Computed values

When Sb2Se3 in C2/m is calculated with r2SCAN+rVV10, the hole effective mass mh* at 10° from the (001) normal is 0.30 m_0, the mh* along b is 0.54 m_0 and the valence-band hole effective mass at an angle of 10° to a is 0.60 m_0.
When C20H8Br2O2 in P21/c is calculated with HSE06 hybrid DFT, the theoretical smallest valence-to-conduction band separation at the same k-point is 1.83 eV and the theoretical band gap with SOC is 1.83 eV.